First-principles data

| compound | space group | system | functional | remark | result |
|---|---|---|---|---|---|
| α-Al2O3(0001) (hydroxylated, bridging OH: 15.3 nm⁻²) | - | band of the rock of CH3 bonded to Si (mixed with the bend of OH bonded to two Al; the higher in wavenumber of 2 such; 4 modes per cell) at the reacting site after the step O-H* + SiMe2(NMe2)2 → O-SiMe2(NMe2)* + HNMe2, 1.4 nm² cell | DFT-PBEsol | not checked against measurements; the product may have lower forms | integrated IR absorption intensity per cell, polarised along the surface normal 17 km/mol |
| Ni in place of one Si atom 4.1 Å below the Si-terminated NbSi2(10-12) surface | - | - | rev-vdW-DF2 | this method missed its lab check on pure metals | substitution energy relative to bulk Si and ferromagnetic bulk Ni 1.28 eV |
| amorphous In-Ga-Zn-O (In:Ga:Zn = 1:3:6) | - | O atom (bonded to 1 Ga and 3 Zn; 2.97 Å from the defect) at an O vacancy holding one H (charge +1; as H on metal; the missing O was bonded to 1 Ga and 3 Zn; nearest metals Zn at 1.8 Å, Zn at 1.9 Å, Zn at 2.3 Å, Ga at 2.8 Å and Zn at 3.3 Å) | DFT (r2SCAN) | such values missed their lab check; a learned potential made the glass | ¹⁷O quadrupole coupling C_Q (eQV_zz/h) 3.24 MHz; EFG tensor asymmetry 0.73 |
| surface step Al(CH3)3Cl* + Rh(CO)2* → Al(CH3)2Cl* + Rh(CH3)(CO)2* on the Al/Rh-terminated (110) face of RhAl | - | - | rev-vdW-DF2 | - | transition-state Al–C bond length for the bond being broken 3.50 angstrom; forming C-Rh bond distance at the TS 2.14 angstrom; magnitude of the imaginary frequency at the transition state in the rigid-slab approximation 62 cm-1; total net Bader charge of the adsorbed species in the TS geometry -1.12 e; ZPE(TS) − ZPE(reactant state) 0.00 eV |
| alpha-quartz silicon(IV) oxide | - | Vac_{O}–C_{Si} complex, charge -1, spin 1/2, about C1 symmetry, nucleus: O with 1 C at 1.38 Å and 1 Si at 1.64 Å, 1.38 Å from the atom with the most spin | r2SCAN on HSE06 geometries | in a test radical the isotropic part was over 25% off the all-electron value | isotropic hyperfine parameter a for ¹⁷O -33.8 MHz; oxygen-17 anisotropic hyperfine constant b, defined by A∥ = a + 2b -12.4 MHz |
| the aqueous cleavage of the Si-F bond of Si(SiH3)3-F (a cluster model of silicon after a halogen's etch) by acid hydrolysis with H3O⁺ | - | no further explicit waters, etchant at 1 mol/L, direct path with no adduct | LC-ωPBE-D3(BJ)/SMD//B3LYP-D4 | this method missed its lab check; with so few waters the separated reactants lie too high, so the etchant seems too reactive | complexation free energy at 25 °C (reactant complex minus separated reactants) 20.5 kJ mol⁻¹; transition-state free energy relative to infinitely separated reactants at 25 °C (Si–O bond forms as Si–F bond breaks, with H transfer) 188.3 kJ mol⁻¹; ΔG of the product complex vs. separated reactants (25 °C) 67.3 kJ mol⁻¹ |
| aluminium nitride | - | point defect O_{i}, charge -2, no free-carrier scattering, averaged over directions | HSE06 (partly with r2SCAN force constants) + T-matrix and Boltzmann transport | the same calculation in r2SCAN missed its lab check on dopants that give free carriers; the defect's scattering is probably a little low | defect density required to reduce the lattice thermal conductivity by 10% at 300 K 3e+18 cm^-3; defect density required to reduce the lattice thermal conductivity by 50% at 300 K 4.3e+19 cm^-3 |
| gallium monoarsenide | F-43m, cubic | interstitial Cu at the As-core 90° Lomer dislocation, Burgers vector 1/2⟨110⟩, line along ⟨110⟩, glide plane (001), core structure: 5/7 ring, one defect per 16.0 Å of line | dielectric-dependent r2SCAN hybrid on r2SCAN geometries | the same calculation in r2SCAN missed its lab check in Si; includes the potential of a charged line, which depends on the cell; the crystal between the cell's cores is strongly sheared | Eb to the dislocation, attraction positive, EF − E_VBM = 47% of Eg, q = -1 at the core and +1 in the bulk 0.36 eV |